1. SiF4/GaAs(110), clean surface, molecular adsorption, coverage 0.74 nm⁻²: r2SCAN+rVV10 (remark: this method missed its lab check) binding energy to the surface (negative if bound) -0.39 eV
2. otherwise H-covered Ge(001) with a (2×1) reconstruction, reaction I* + H* → HI(g) (recombinative desorption) at neighbouring atoms of two dimers in one row (Ge-I and Ge-H), 2.56 nm² supercell: r2SCAN+rVV10 zero-point energy correction to the reaction energy to the separated products -0.09 eV
3. α-quartz SiO2(10-10) surface with vicinal silanols at 7.6 per square nanometre, surface O atom (bonded to Si, and to W of the adsorbate; 0.1 Å above the adsorbate-free surface's top heavy atom) beside the adsorbed product of the step O-H* + WF6 → O-WF5* + HF, 0.76 nm⁻² coverage: r2SCAN ΔSCF on r2SCAN+rVV10 geometries (remark: its lab check passed, but had no case like this; the product may have lower forms) O 1s BE (vs. E_vac of the adsorbate-free surface, one-point calibration to experiment) 538.57 eV, binding energy offset of the oxygen 1s photoemission peak from the substrate's own peak 0.46 eV, O 1s core-level shift excluding final-state screening, relative to the same line of the substrate 1.13 eV, final-state relaxation term in BE(O 1s) − BE(substrate O 1s) -0.67 eV
4. bare Ru(0001), band of the antisymmetric deformation of CH3 bonded to C (4 modes per cell) at the reacting site before the step ZnEt* → Zn* + Et* (earlier: ZnEt2 dissociates at its bond to Et), 1.0 nm² cell: rev-vdW-DF2 (remark: not checked against measurements) IR intensity per cell with the field normal to the surface 2.0 km/mol